crystal & case & theory & remark & core-level Ru 3d5/2 binding-energy shift (relative to the substrate's own line) [eV] \\
\hline
clean RuAl(110) slab & surface Ru atom (bonded to 6 Al and 4 Ru, and to Si of the adsorbate; 0.1 Å above the adsorbate-free surface's top heavy atom; one of 2 alike) beside reacted SiCl2 (split into ClSi (on Al and Ru) and Cl (on Al and Ru)), coverage 1.00 per nm² & RPBE ΔSCF on r2SCAN+rVV10 geometries & its lab check passed, but had no case like this; other products may be lower & 0.14 \\